Calculations on the recoil ejection of Mo from the surface of MoS2 monolayer with S partially exchanged for O (2.9 × 10¹⁴ cm⁻²) (outward kick perpendicular to the surface on the Mo atom (4 Mo-S plus 2 Mo-O surface bonds, 1.66 Å below the top atom), 1.40 nm² supercell at 0 K, one trajectory after 19.8 eV recoil) with r2SCAN molecular dynamics yield a local magnetic moment in the atomic spheres of the Mo at 8.64 fs of 0.00 μ_B, a local magnetic moment in the atomic spheres of the Mo at 18.78 fs of 1.33 μ_B, a local magnetic moment in the atomic spheres of the Mo at 28.39 fs of 2.40 μ_B, a local magnetic moment in the atomic spheres of the Mo at 40.42 fs of 2.93 μ_B, a local magnetic moment in the atomic spheres of the Mo at 53.16 fs of 3.18 μ_B and a local magnetic moment in the atomic spheres of the Mo at 64.91 fs of 3.38 μ_B.
With HSE06//r2SCAN+rVV10, we obtain for the reaction H(surface) + HF(g) → F(surface) + H2(g) on germanium (100)-(2×1) with a single hydrogen on each dimer atom, after 4.7 H per nm² are replaced by fluorine (lateral cell area of 1.28 nm²) (remark: r2SCAN+rVV10 missed its lab check on metals) a cumulative average reaction energy up to this coverage, starting from zero of -0.12 eV and a mean differential reaction energy over the coverage step from 3.1 per nm² to this coverage of -0.02 eV.
Calculations on the reaction AlH2(dmap)* → AlH(dmap)* + H* on Al/Cu-terminated η2-CuAl(001) (axes b < c < a) (dmap: 1-dimethylamino-2-propoxide) with optB88-vdW//rev-vdW-DF2 (remark: the same calculation in rev-vdW-DF2 missed its lab check) yield an activation energy (E_a) relative to the adsorbed reactant state of 0.77 eV and a TS energy vs. gas-phase reactant of -1.95 eV.
With LAK on r2SCAN geometries, we obtain for an O atom (bonded to 2 Ga and 1 Zn at 1.82 to 2.00 Å) in a-In–Ga–Zn–O with cation ratio In:Ga:Zn = 1:2:1 (no defects, quench #6) (remark: such values missed their lab check; a learned potential made the glass) a ¹⁷O quadrupole coupling constant (C_Q) of 4.50 MHz.